With HSE06 + spin-orbit coupling, we obtain for positive charge carriers (holes) in SrZr4(PO4)6 in R-3, #148 (remark: The holes are so heavy that they may hop rather than move in bands, which the calculation assumes) an absolute Seebeck coefficient S(T = 900 K) at doping level N = 1e+18 cm⁻³ of 847 uV/K, an absolute Seebeck coefficient S(T = 900 K) at doping level N = 1e+19 cm⁻³ of 648 uV/K, an absolute Seebeck coefficient S(T = 900 K) at doping level N = 1e+20 cm⁻³ of 450 uV/K and an absolute Seebeck coefficient S(T = 900 K) at doping level N = 1e+21 cm⁻³ of 251 uV/K.